DFT results

LDA gives rutile TiO2 with 2 Ti replaced by Al and 1 oxygen vacancy in a supercell of 8 formula units (most stable of the configurations tested, unstressed, monoclinic Cm, axes as in ideal rutile with a ≤ b) (remark: not checked against measurements; a lower form of the rutile cell exists) a lattice constant a of 4.504 Å, a lattice constant b of 4.504 Å, a lattice constant c of 2.927 Å, a volume per formula unit of 29.68 Å³ and a largest deviation of a cell angle from 90° of 1.7 degrees. LDA predicts that Mg-substituted ZnO in the layered hexagonal phase, kept flat, with Mg at 50% cation-site occupancy (fully relaxed, single Zn24Mg24O48 SQS) (remark: not checked against measurements) has a lattice constant a of 3.421 Å and a lattice constant c of 4.248 Å.